DFT results

Sn2CdZnMg2O8 (space group Imm2, no. 44) | HSE06 | calculated band gap: 3.5 eV
PtSSe (space group C2/m, no. 12), +1.2% biaxial strain in the (100) plane | rVV10 | calculated band gap: 0.3 eV